Simulation summary

r2SCAN+rVV10 predicts that the reaction P-O + H2 → P-H + H-O of one molecule with one P-O bond in phosphorus-doped oxide (PSG) with 1 P per 8 Si (Si32P4O74 cell) (at one 1.58 Å bond picked for a low transition state, with the attacked P bonded to 4 O, and the leaving O to 1 P and 1 Si at an angle of 143° to the bond, in the product) (remark: the glass is a bond-switching model) has a distance between the attacked P and the leaving O of 3.40 Å, a d(P–H) between the attacked atom and the attacking atom from the molecule of 1.39 Å, a r(attacking H···transferred H) of 4.97 Å and an internuclear distance r from the migrating H to the leaving-group O of 0.98 Å.
r2SCAN+rVV10 predicts that the reaction P-O + H2 → P-H + H-O of one molecule with one P-O bond in BPSG dielectric containing three boron and two phosphorus atoms per 14 silicon atoms (represented by Si28B6P4O75) (at one 1.58 Å bond picked for a low transition state, with the attacked P bonded to 4 O, and the leaving O to 1 P and 1 Si at an angle of 122° to the bond, in the product) (remark: the glass is a bond-switching model) has a distance between the attacked P and the leaving O of 3.03 Å, a d(P–H) between the attacked atom and the attacking atom from the molecule of 1.39 Å, a r(attacking H···transferred H) of 2.37 Å and an internuclear distance r from the migrating H to the leaving-group O of 0.99 Å.